crystal, symmetry, case, method, remark, defect formation energy [eV]
Sc3Pd12Sb, P4/mmm, "neutral Sc vacancy (site 2 of 2), 32-atom cell, from the pure elements", PET-MAD-S 1.6 (machine-learned potential), -, 4.5
N6TiZr5, "P-3m1, no. 164", "neutral nitrogen vacancy (V_N) (site 1 of 3), 36 atoms per supercell, pure elements as reference", hybrid DFT (HSE06), doubtful: it includes the strain energy of another functional's geometry, 3.2
Al3GaIn2Sb6, "Pmm2, no. 25", "neutral gallium antisite on the indium site (Ga_In), 48 atoms per supercell, pure elements as reference", DFT (r2SCAN), -, 0.0
CoO6Sc2Sn, "R3, no. 146", "neutral scandium antisite on the cobalt site (Sc_Co), 40 atoms per supercell, pure elements as reference", DFT (r2SCAN), -, -5.1
AlPtY2, "P4/mmm, no. 123", "neutral platinum antisite on the aluminum site (Pt_Al), 32 atoms per supercell, pure elements as reference", PET-OMAD-S (machine-learned potential), -, -1.3
LaSi3Sr, "Cmcm, no. 63", "neutral interstitial silicon (Si_i), 30 atoms per supercell, pure elements as reference", hybrid DFT (HSE06), doubtful: it includes the strain energy of another functional's geometry, 2.6
AgRb5Sb2, "R-3m, no. 166", "neutral rubidium antisite on the silver site (Rb_Ag), 32 atoms per supercell, pure elements as reference", MACE-MPA-0 (machine-learned potential), -, 1.5
Co2Pt, "I4/mmm, no. 139", "neutral carbon interstitial (C_i), supercell size: 27 atoms, chemical potential limit: Pt-rich", OFR2, doubtful: it includes the strain energy of another functional's geometry, 0.9